| formula | symmetry | case | functional | remark | result | lab value |
|---|---|---|---|---|---|---|
| BCV | P-6m2 | on the lattice of MoBC | LDA | - | density of states N(E) averaged over approximately E_F ± 0.2 eV 0.694 states/eV per atom; avg. Fermi velocity v_F 3.464 10⁵ m/s | - |
| Ag2CuSn | Pmm2 | +1.5% shear strain between [001] and [100] | rev-vdW-DF2 | - | density of states N(E) averaged over approximately E_F ± 0.2 eV 0.256 states/eV per atom | - |
| H6LiPbTi | F-43m | -2% biaxial strain in the (001) plane | PBE | - | density of states N(E) averaged over approximately E_F ± 0.2 eV 0.409 states/eV per atom; highest spin moment of any atom 0.230 μ_B; energy relative to the unstrained structure 2.144 meV per atom; average in-plane normal stress (+ tensile, − compressive) -1.565 GPa | - |
| HfIr2Si4Ti | Pm | at 6 GPa | LAK | - | density of states N(E) averaged over approximately E_F ± 0.2 eV 0.473 states/eV per atom | - |
| B2MnMoW | Cmmm | -1.5% biaxial strain in the (001) plane | PBEsol | - | density of states N(E) averaged over approximately E_F ± 0.2 eV 0.527 states/eV per atom; spin polarisation near the Fermi level 15.90 %; highest spin moment of any atom 1.733 μ_B; energy relative to the unstrained structure 8.021 meV per atom; average in-plane normal stress (+ tensile, − compressive) -8.156 GPa | - |
| cubic perovskite BaMoO3 | Pm-3m | - | r2SCAN | - | density of states N(E) averaged over approximately E_F ± 0.2 eV 0.378 states/eV per atom | - |
| L12 Ir3Pa | - | -1.2% biaxial strain in the (001) plane | r2SCAN | - | density of states N(E) averaged over approximately E_F ± 0.2 eV 0.437 states/eV per atom; avg. Fermi velocity v_F 6.685 10⁵ m/s; energy relative to the unstrained structure 7.308 meV per atom; average in-plane normal stress (+ tensile, − compressive) -5.938 GPa | - |
| O6ScV2Y | P-3m1 | spins ferromagnetic | PBEsol | - | density of states N(E) averaged over approximately E_F ± 0.2 eV 0.321 states/eV per atom; spin polarisation near the Fermi level 49.71 %; highest spin moment of any atom 1.427 μ_B | - |
| TiH2 | I4/mmm | on the lattice of ZrH2 | PBEsol | - | density of states N(E) averaged over approximately E_F ± 0.2 eV 0.403 states/eV per atom; avg. Fermi velocity v_F 2.439 10⁵ m/s; modulus of rigidity (Hill average) 31.01 GPa; E_VRH 76.00 GPa; elastic constant C11 108.0 GPa; elastic constant C12 23.46 GPa | - |
| NbSi4C3Ge2 | P3m1 | at 12 GPa | WC | - | density of states N(E) averaged over approximately E_F ± 0.2 eV 0.344 states/eV per atom | - |
| Cu2Sb-type MnAlGe | P4/nmm | - | PBEsol | - | density of states N(E) averaged over approximately E_F ± 0.2 eV 0.543 states/eV per atom; spin polarisation near the Fermi level -44.93 %; highest spin moment of any atom 1.795 μ_B | ordered moment = 1.7 μB (Cu2Sb type, for Mn, M(I) site) |
| LuFeCrO4 | R3m | - | PBE | - | density of states N(E) averaged over approximately E_F ± 0.2 eV 0.593 states/eV per atom; spin polarisation near the Fermi level -54.57 %; highest spin moment of any atom 3.704 μ_B | - |
| zirconium digermanide | Cmcm | +2.4% uniaxial strain along [100] | PBE | - | density of states N(E) averaged over approximately E_F ± 0.2 eV 0.265 states/eV per atom | - |
| NOZr2 | R-3m | - | PBEsol | - | density of states N(E) averaged over approximately E_F ± 0.2 eV 0.384 states/eV per atom; avg. Fermi velocity v_F 7.178 10⁵ m/s | - |
| silver indium oxide | R-3m | - | PBE | doubtful | density of states N(E) averaged over approximately E_F ± 0.2 eV 0.081 states/eV per atom | - |
| Co3Ni | P-6m2 | - | WC | - | density of states N(E) averaged over approximately E_F ± 0.2 eV 0.963 states/eV per atom; avg. Fermi velocity v_F 3.034 10⁵ m/s; spin polarisation near the Fermi level -67.15 %; highest spin moment of any atom 1.661 μ_B | - |